Task: estimate the DFT-r2SCAN result for Cd4SnS5 [I4/mmm] (at 2 GPa).
Answer: DOS near E$_F$ (about ±0.2 eV) 0.085 states/eV per atom